When Pt$_3$Ge$_2$ [Cmcm] is calculated with r2SCAN meta-GGA, the formation energy per atom is -0.43 eV/atom.